Formula	Case	Functional	Remark	Result
hydroxylated m-HfO2(001) slab with 7.6 bridge-bonded OH per nm² of surface	surface O atom (bonded to 2 Hf, and to Hf of the adsorbate; 0.5 Å below the adsorbate-free surface's top heavy atom; one of 2 alike) beside the adsorbed product of the step O-H* + (O)2HfCl2* → (O)3HfCl* + HCl (earlier: HfCl4 binds at O-H and loses Cl as HCl, then the grafted group loses Cl as HCl to another O-H), coverage 0.95 per nm²	r²SCAN ΔSCF on r²SCAN+rVV10 geometries	its lab check passed, but had no case like this; the product may have lower forms	binding energy Eb of the oxygen 1s level with respect to the vacuum level of the surface without adsorbates (calibrated to one measured line) 535.30 eV; ΔBE(O 1s) vs. the substrate peak 0.00 eV; initial-state component of the O 1s binding energy shift with respect to the substrate line -0.14 eV; final-state term of ΔEB(O 1s) relative to the substrate peak 0.14 eV
amorphous TiSi2O6	one Ar atom, at one cell's bottleneck, in a ring of 2 Ti, 4 Si and 6 O atoms, centred 1.86 Å from the nearest atom of the undisturbed glass, closest contact Ar to O 2.66 Å, at the transition state	r²SCAN+rVV10	a learned potential made the glass	Ar Bader charge -0.02 e; maximum displacement d_max of any glass atom 0.84 Å; distortion energy of the glass matrix 0.52 eV